amorphous HfO2 surface bearing 6.7 OH groups per nm², Hf(NO3)4 adsorbed on a full inhibitor layer of butanethiol (bound by BuSH + OH* → C4H9S* + H2O; 3.3 per nm²), less one molecule per cell,, 1.19 nm² cell
functional: r2SCAN+rVV10
remark: not checked against measurements; one patch of a glass that a learned potential made
molecular ΔE_ads (negative for binding): -1.74 eV

NH2- and H-passivated Si(100)-(2×1) with one of each on every dimer and the NH2 groups lined up on a single side of the row, bis(ethylcyclopentadienyl)ruthenium adsorbed on a full inhibitor layer of butanethiol (bound by BuSH + NH2* → C4H9S* + NH3; 3.4 per nm²), less one molecule per cell,, 1.18 nm² cell
functional: optB88-vdW//r2SCAN+rVV10
remark: not checked against measurements; crowded by its periodic images
molecular ΔE_ads (negative for binding): -1.45 eV

clean (110) surface of tungsten, HfCl4 adsorbed on a full inhibitor layer of CF3C2H4SH (bound by CF3C2H4SH → C3H4SF3* + ½ H2; 6.1 per nm²), less one molecule per cell,, 1.48 nm² cell
functional: optB88-vdW//r2SCAN+rVV10
remark: not checked against measurements; the reference layer relaxed to a lower form
molecular ΔE_ads (negative for binding): -0.51 eV

clean (110) surface of molybdenum, Mo(CO)6 adsorbed on a full inhibitor layer of diethyl sulfide (bound by Et2S → C2H5S* + C2H5*; 2.6 per nm²), less one molecule per cell,, 1.54 nm² cell
functional: optB88-vdW//r2SCAN+rVV10
remark: not checked against measurements; the adsorbed molecule has taken so much charge that it has all but reacted; the inhibitors move aside, over an unknown barrier; the reference layer relaxed to a lower form
molecular ΔE_ads (negative for binding): -3.39 eV

disordered RuO2 layer on Ru(0001), with 3.8 OH per nm² (a model of ruthenium's native oxide), bis(ethylcyclopentadienyl)ruthenium adsorbed on a full inhibitor layer of butylphosphonic acid (bound by BuPO3H2 + OH* → PC4H10O3* + H2O; 3.8 per nm²), 1.57 nm² cell
functional: rev-vdW-DF2//r2SCAN+rVV10
remark: not checked against measurements; its electronic state is in doubt; one patch of a glass that a learned potential made
molecular ΔE_ads (negative for binding): -0.75 eV

amorphous Al2O3 surface bearing 7.2 OH groups per nm², H2 adsorbed on a full inhibitor layer of butyltrihydroxysilane (bound by Si(nBu)(OH)3 + OH* → SiC4H11O3* + H2O; 3.6 per nm²), 1.11 nm² cell
functional: optB88-vdW//r2SCAN+rVV10
remark: r2SCAN+rVV10 missed its lab check on layers' densities and losses; one patch of a glass that a learned potential made; the slab has a lower form
molecular ΔE_ads (negative for binding): -0.04 eV

bare Cu(111), tris(dimethylamino)silane adsorbed on a full inhibitor layer of aniline (bound by aniline → C6H6N* + ½ H2; 5.4 per nm²), 1.48 nm² cell
functional: optB88-vdW//r2SCAN+rVV10
remark: not checked against measurements
molecular ΔE_ads (negative for binding): -0.62 eV

amorphous SiO2 surface with 4.1 OH per nm², after Ru(cymene)(chd) adsorption via H transfer from O-H* to chd, giving O-Ru(cymene)(chd·H)*, H2 adsorbed, 1.45 nm² cell
functional: optB88-vdW//r2SCAN+rVV10
remark: not checked against measurements; one patch of a glass that a learned potential made; the precursor's own reaction is doubtful; the slab has a lower form
molecular ΔE_ads (negative for binding): -0.20 eV